First-principles data

formula  symmetry  functional  remark  result
Au14InAl  Amm2  DFT (r2SCAN)  -  Au 5d partial density of states at the Fermi level per eV per Au atom 0.090; In 5s partial density of states at the Fermi level per eV per In atom 0.11; In 5p partial density of states at the Fermi level per eV per In atom 0.40; Al 3p partial density of states at the Fermi level per eV per Al atom 0.40
tetragonal YbAtF  P4/nmm, No. 129  r2SCAN+rVV10  -  electron band mass 0.22 m₀
tetragonal Ga3MoTi4  I4/mmm, No. 139  DFT (r2SCAN)  -  cell volume per atom 16 A^3/atom
orthorhombic AuKS5  Ibam, No. 72  DFT (r2SCAN)  -  B/G ratio 2.23; longitudinal speed of sound 2.60 km/s; sound velocity vT (shear mode) 1.38 km/s; average elastic wave velocity vm 1.54 km/s; Debye temperature TD 156 K; amorphous limit of the lattice thermal conductivity 0.34 W m-1 K-1
NiPd3Cu4  P4/mmm  DFT (r2SCAN)  -  ε′(633 nm) -10; imaginary relative permittivity (2nk) at 633 nm 19
hexagonal Zr2Se  P63/mmc, No. 194  DFT (r2SCAN)  -  shear modulus 56.1 GPa; Young modulus 144 GPa; Poisson ratio 0.29; density ρ 6.60 g cm⁻³; bulk modulus of elasticity 110 GPa; universal anisotropy index A^U 0.72
triclinic VSn2RbBr8  P-1, No. 2  r2SCAN+U+rVV10  -  mh at 22° to the (100) plane normal 1.9 m₀; hole mass along an axis tilted 16° from [11−1] 2.4 m₀; hole effective mass mh* at 19° from the b* axis 8.8 m₀
rhombohedral Cd2NaKBr6  R3, No. 146  r2SCAN+rVV10  -  electric field gradient Vzz at K 1.35 ×10²¹ V/m²; asymmetry parameter η of the K EFG tensor 0.00; K quadrupolar coupling constant CQ (absolute value) 1.97 MHz; highest-frequency K NQR line 0.987 MHz; electric field gradient Vzz at Na 0.23 ×10²¹ V/m²; asymmetry parameter η of the Na EFG tensor 0.00
monoclinic CeSr2LiTe4  P2/m, No. 10  r2SCAN+rVV10  -  electron effective mass mn* (density of states) 0.82 m₀; effective DOS Nc (T = 300 K) 1.9e+19 cm⁻³; ΔE to next CB (same spin) 0.19 eV; hole DOS mass mdh 26 m₀; Nv at 300 K 3.3e+21 cm⁻³; energy offset ΔE to the next same-spin valence band 0.54 eV
Mg2Ni3Rh  R-3m  DFT (r2SCAN)  -  average Bader volume per Mg atom 5.7 Å3; average Bader volume per Ni atom 15.7 Å3; average Bader volume per Rh atom 22.7 Å3
Rb2Li2CeS4  C2/m  r2SCAN+rVV10  -  cell volume per atom 24 A^3/atom
triclinic GaLaBa2S5  P-1, No. 2  r2SCAN+rVV10  -  Ga quadrupolar coupling constant CQ (absolute value) 17.5 MHz; highest-frequency Ga NQR line 9.82 MHz
alpha-MnB2O4  -  hybrid DFT (HSE06)  -  computed min. direct gap 6.05 eV
Sr2CdI6  P-31m  r2SCAN+rVV10 shifted to the HSE06 gap  -  refractive index n (λ → ∞) 1.98; ion-clamped dielectric constant 3.90; real refractive index (589 nm) 2.05; zero-frequency electronic birefringence Δn(0) 0.027; optical birefringence at 589 nm 0.032; constringence 19
monoclinic Sn2OF2  C2/m, No. 12  r2SCAN+rVV10  -  mh at 5° to [100] 0.39 m₀; hole mass 5° off the ab-plane normal 5.2 m₀; m*h,b 6.9 m₀
Sr2SnO(PO4)2  C2/c  DFT (r2SCAN)  -  nearest-neighbour P–O distance 1.52 angstrom; nearest-neighbour Sn–O distance 1.96 angstrom; nearest-neighbour Sr–O distance 2.53 angstrom
tetragonal ZrMgSc  P4/nmm, No. 129  DFT (r2SCAN)  -  CIE L* 81; a* (CIELAB colour) -2; colour coordinate b* 3; metric chroma C*ab 3
monoclinic IrPd3Te8  C2/m, No. 12  r2SCAN+rVV10  -  electronic density of states N(EF) with SO coupling 0.33 per eV per atom
tetragonal Mg4ScLa5  P4/mmm, No. 123  DFT (r2SCAN)  -  worst-axis ρ0λ 51.4 ×10⁻¹⁶ Ω m²; spin polarization P of the electric current 5 %
BiSc4N2S  P-6m2  DFT (r2SCAN)  -  average Bader volume per Bi atom 32.3 Å3; average Bader volume per Sc atom 10.4 Å3; average Bader volume per N atom 15.8 Å3; average Bader volume per S atom 22.6 Å3
tetragonal MoZrGaO6  P42nm, No. 102  r2SCAN+U  -  bulk modulus K 223 GPa
rhombohedral Fe3SbP6O24  R3, No. 146  hybrid DFT (HSE06)  -  computed VBM–CBM gap 0.0 eV
YPt9Sn2  P4/mmm  DFT (r2SCAN)  metallic, and in good metals electrons carry most of the heat  B/G ratio 3.11; longitudinal speed of sound 4.14 km/s; sound velocity vT (shear mode) 1.96 km/s; average elastic wave velocity vm 2.21 km/s; Debye temperature TD 258 K; amorphous limit of the lattice thermal conductivity 0.69 W m-1 K-1
monoclinic SrGeAs2O8  C2/m, No. 12  DFT (r2SCAN)  -  average Bader volume per Sr atom 17.8 Å3; average Bader volume per Ge atom 5.9 Å3; average Bader volume per As atom 7.7 Å3; average Bader volume per O atom 14.7 Å3
trigonal ThGaInCl6  P-31c, No. 163  r2SCAN+rVV10  -  avg. Bader charge (In) 0.85 e; avg. Bader charge (Ga) 0.77 e; avg. Bader charge (Th) 2.61 e; avg. Bader charge (Cl) -0.70 e
CoGa2IO8  Cmmm  DFT (r2SCAN)  -  effective electron mass in the a direction 0.44 m₀; electron effective mass me* along the b direction 0.52 m₀; effective electron mass in the c direction 0.61 m₀
KAs4O6I  P6/mmm  r2SCAN+rVV10  -  energy separation between the two highest valence bands 1.14 eV
hexagonal Al3Ir2Y  P6/mmm, No. 191  DFT (r2SCAN)  -  number of electrons in occupied 4d states per Y atom 2.1; mean energy of the filled yttrium 4d states measured from the Fermi level -2.29 eV; number of electrons in occupied 5d states per Ir atom 8.2; mean energy of the filled iridium 5d states measured from the Fermi level -2.95 eV; number of electrons in occupied 3p states per Al atom 2.2; mean energy of the filled aluminum 3p states measured from the Fermi level -3.97 eV
monoclinic Sc2Cu2Ge4O13  P21/m, No. 11  r2SCAN+U  -  number of electrons in occupied 4p states per Ge atom 1.0; VBM-referenced center of mass of the occupied Ge 4p partial DOS -4.34 eV; number of electrons in occupied 2p states per O atom 5.0; VBM-referenced center of mass of the occupied O 2p partial DOS -2.65 eV
monoclinic SrBaRb2Br6  P21/c, No. 14  r2SCAN+rVV10  -  hole mass 2° off the ab-plane normal 2.6 m₀; mh at 2° to [100] 13 m₀; m*h,b 14 m₀
monoclinic Zr5MnN6  C2/m, No. 12  DFT (r2SCAN)  -  elastic stiffness constant C46 20.0 GPa
Zr2Pt  Pnma  DFT (r2SCAN)  -  N(EF) 0.77 per eV per atom